DFT results

GLLB-SC run on Be2Zn2TeS3 (Cm) (remark: doubtful) finished: CBM effective mass = 0.38 m_e
MACE-MPA-0 (machine-learned potential) run on Au3Zn (Immm) (remark: without LO-TO splitting) finished: maximum zone-center phonon frequency (no LO-TO splitting) = 136 cm-1
HSE06 run on MgAl2SnO6 (R3) finished: enthalpy of formation = -2.65 eV atom⁻¹
HSE06 run on WSe3O12 (C2), uniaxial strain ∥ [001]: -2% finished: longest O–neighbour distance in the first coordination sphere = 1.909 Å, avg. transverse strain εT = 0.480 %
HSE06 run on RuPt2AgAl4 (Pmmm) finished: enthalpy of formation = -0.82 eV atom⁻¹
SevenNet-l3i5 (machine-learned potential) run on Mn3Fe7Co2Pd2 (P4mm) (remark: without LO-TO splitting) finished: maximum zone-center phonon frequency (no LO-TO splitting) = 342 cm-1
r2SCAN run on BaAs (P-6m2) finished: crystal density = 4.819 g/cm³, average nearest-neighbor distance ⟨dNN⟩ = 2.996 Å, cell parameter a = 5.177 Å, lattice parameter c = 6.302 Å, average distance from the As site to the atoms in its nearest-neighbour shell = 2.604 Å
PBEsol+SOC run on PuF3 (P63/mmc) finished: total magnetic moment per atom = 1.16 μB/atom